DFT results

When V3Zn3Al (P6_3/m, #176) is calculated with PET-OMAD-S (machine-learned potential), the volume is 13.5 Å³ per atom.
We ran PBEsol+SOC on Sn3C5 (P-43m, #215) and found that its density of states within about 0.4 eV of the Fermi level is 0.223 states/eV per atom.
We ran DFT-HSE06 on the Y6Al2O(111) surface (Fm-3m, #225) (16.4 Å thick film) and found that its computed band gap is 0.00 eV.
When the Mg4NbPd5(110) surface (P4/mmm, #123) (8.3 Å thick film) is calculated with PET-MAD-S 1.6 (machine-learned potential), the surface energy is 1.42 J/m².
When the (110) surface of Ag2BiSbSe4 (Imma) (11.4 Å film) is calculated with DFT-r2SCAN, the surface energy is 0.26 J/m².
We ran DFT-r2SCAN on CsTlZn2Sb2 (P-3m1, #164) and found that its computed band gap is 0.70 eV.
When the (100) surface of ScNiP (Pnma) (6.3 Å film) is calculated with DFT (LDA), the work function is 4.34 eV.
When ZnBi2MnO6 (R3, #146) is calculated with MN12-SX, the computed widest gap near the Fermi level is 2.329 eV, the computed gap between filled and empty levels is 2.329 eV and the largest spin moment on one atom is 3.081 μB.
We ran PET-OMat-S (machine-learned potential) on the Au6CuIn2(100) surface (P4_2/mnm, #136) (8.8 Å thick film) and found that its surface energy is 0.62 J/m².
When the GdLuO3(001) surface (Pnma, #62) (8.4 Å thick film) is calculated with PBEsol+SOC, the net magnetic moment is 1.39 μB per atom.
We ran WC on F incorporated on the O sublattice (site 1 of 3) in MnZn2O3 (Cc, #9) (1-in-18 replacement) (remark: doubtful: it includes the strain energy of another functional's geometry) and found that its substitution energy is 0.20 eV.
We ran DFT (LDA) on a neutral missing Mg atom (site 2 of 2) in Mg2CdO3 (Cc, #9) (supercell of 36 atoms) and found that its net spin moment of the cell is 2 μB and its largest spin moment on one atom is 0.431 μB.